A H–vacancy defect pair (Hᵢ–V_O) in alpha-quartz silicon dioxide (charge 0, spin 1/2, about C1 symmetry, nucleus: O with 2 Si at 1.61 to 1.62 Å, 3.36 Å from the atom with the most spin) was studied in HSE (remark: this charge is never the stable one), where its site-projected net spin of p character (PAW sphere) equals 0.008 electrons.